First-principles data

1. MnP-type NiSi (Pnma), gallium at an interstitial site: r²SCAN change in total magnetic moment of the cell on adding one Ga atom 0.00 μ_B
2. hexagonal Cr₅N₆ (P6₃/mcm), gallium at an interstitial site: r²SCAN change in total magnetic moment of the cell on adding one Ga atom 3 μ_B
3. Zr3Ta2C5 (R-3m), interstitial Ga: r²SCAN change in total magnetic moment of the cell on adding one Ga atom 0.00 μ_B